Simulation summary

[PBEsol on HSE06 bands + spin-orbit coupling] AlBP₂ (#115) (remark: doubtful): out-of-plane (c-axis) hole mobility at 300 K = 387.8 cm²/Vs
[PBEsol on HSE06 bands + spin-orbit coupling] rhombohedral Al₄C₃, under an applied pressure of 12 GPa (remark: doubtful): out-of-plane (c-axis) hole mobility at 300 K = 10.04 cm²/Vs